| Formula | Symmetry | Theory | Remark | Top optical phonon [cm⁻¹] |
|---|---|---|---|---|
| Zr₄Al | I4/m | DFT-HSE06 | without LO-TO splitting | 234 |
| Ta3NbCo2 | Fmm2 | DFT-HSE06 | without LO-TO splitting | 326 |